cubic ordered Zr0.75Hf0.25O2 (No. 215) | SevenNet-l3i5 (machine-learned potential) | elastic constant C11: -386.3 GPa | elastic constant C12: 494.8 GPa | elastic constant C44: 28.92 GPa
Ti (Im-3m) | r²SCAN (remark: doubtful: the cell is unstable against strain in DFT) | elastic constant C11: 88.35 GPa | elastic constant C12: 124.0 GPa | elastic constant C44: 43.28 GPa
VRuO3 (R3c) | SevenNet-l3i5 (machine-learned potential) (remark: doubtful: it relaxed to a cell whose proportions differ from the given one's by over 8%) | elastic constant C11: 106.7 GPa | elastic constant C12: 297.2 GPa | elastic constant C13: 221.3 GPa | elastic constant C33: 336.5 GPa | elastic constant C44: 28.31 GPa
trigonal LiAgB2C2 (No. 164) | PET-OMat-S (machine-learned potential) | elastic constant C11: 560.0 GPa | elastic constant C12: 101.9 GPa | elastic constant C13: 45.81 GPa | elastic constant C33: 177.5 GPa | elastic constant C44: -57.26 GPa
cubic LiCaPb2 (No. 216) | MACE-MPA-0 (machine-learned potential) | elastic constant C11: 26.72 GPa | elastic constant C12: 38.85 GPa | elastic constant C44: 8.98 GPa
trigonal PdPtSe2 (No. 164) | MACE-MPA-0 (machine-learned potential) | elastic constant C11: 125.4 GPa | elastic constant C12: 138.6 GPa | elastic constant C13: 99.45 GPa | elastic constant C33: 189.7 GPa | elastic constant C44: -4.38 GPa
NiAuSi4 (P4/mmm) | PET-OMat-S (machine-learned potential) | elastic constant C11: 142.4 GPa | elastic constant C12: 88.08 GPa | elastic constant C13: 109.8 GPa | elastic constant C33: 157.5 GPa | elastic constant C44: -16.63 GPa
body-centered cubic aluminium | PBE (remark: doubtful: the cell is unstable against strain in DFT) | elastic constant C11: 47.59 GPa | elastic constant C12: 82.00 GPa | elastic constant C44: 36.96 GPa